First-principles data

Au4In3Sn2Sb (gold indium tin antimonide) (space group P3m1), neutral Sn vacancy (4-fold site), 30-atom cell, from the pure elements / optB88-vdW (remark: doubtful: it includes the strain energy of another functional's geometry) / formation energy E_f 0.68 eV
Ba2AuCu (space group Amm2), neutral Ba vacancy (6-fold site), 24-atom cell, from the pure elements / HSE (remark: doubtful: it includes the strain energy of another functional's geometry) / formation energy E_f 1.51 eV
CoNi intermetallic (space group Pnma) / rev-vdW-DF2 / net magnetization 1.16 Bohr magnetons per atom; vs experimental value: Co0.5Ni0.5 (alloy, fcc, Fm-3m): saturation moment per atom = 1.173 μB (298 K)
YScAl4 intermetallic (space group F-43m), Mg on the Sc site, 1 in 8 / vdW-DF3-opt1 (remark: doubtful: it includes the strain energy of another functional's geometry) / substitutional energy 1.39 eV